First-principles data

DFT-HSE06 gives a Zr6Mn7(10-11) slab [R-3m] (thickness t = 12.5 Å) a work function of 3.32 eV. DFT-r2SCAN predicts that the (110) surface of NbMo [Pm-3m] (9.0 Å film) has a work function of 4.46 eV. vdW-DF-cx predicts that a film with its surfaces parallel to the (001) planes of NiSi (~8 Å thick, outermost Ni replaced by Pt) has a work function of 4.85 eV. BLYP gives the (010) surface of Ag2AsSe3 [Imm2] (6.0 Å film) (remark: doubtful) a work function of 4.89 eV. DFT-PBEsol gives a CoCu2Al3(11-20) slab [P3m1] (thickness t = 4.1 Å) a work function of 4.27 eV. MGGAC predicts that a Fe2AlSi(110) slab [P4/mmm] (thickness t = 7.9 Å) has a work function of 4.73 eV. DFT-r2SCAN gives the (001) surface of MoAl2 [Cmcm] (9.2 Å film) a work function of 4.31 eV. optB86b-vdW predicts that a film with its surfaces parallel to the (001) planes of VCuAl (around 8 Å in thickness) has a work function of 4.66 eV. DFT-r2SCAN predicts that a film with its surfaces parallel to the (100) planes of Ta2WTiC4 (~9 Å thick, outermost Ti replaced by Zr) has a work function of 3.33 eV. DFT-r2SCAN predicts that a film with its surfaces parallel to the (101) planes of Ag2Cu3 (~8 Å thick, outermost Ag replaced by In) has a work function of 4.17 eV. DFT-PBEsol gives a Ni2Si(010) slab [Pmmn] (thickness t = 9.4 Å) a work function of 5.05 eV. When Ni2Si (Pnma) is measured, the work function is 4.94 eV. DFT-r2SCAN predicts that the (110) surface of AgAuPdSn [F-43m] (18.4 Å film) has a work function of 4.53 eV. DFT-HSE06 predicts that a (11-20) film of Zr2WVC4 (about 8 Å thick, with Nb for the outermost Zr) (remark: doubtful: the cells may differ in a second way, such as a distortion that only some of them made, so their differences needn't come from the stated change) has a work function of 3.97 eV. optB88-vdW predicts that a nanosheet of HfTaS3Se [Pm] (layer count 1) (remark: doubtful) has a work function of 5.37 eV. OFR2 predicts that a Ca3Zn(010) slab [Pnma] (thickness t = 14.9 Å) has a work function of 2.67 eV. DFT-HSE06 gives a Ca2CuO2Cl2(100) slab [I4/mmm] (thickness t = 3.8 Å) (remark: doubtful) a work function of 5.32 eV.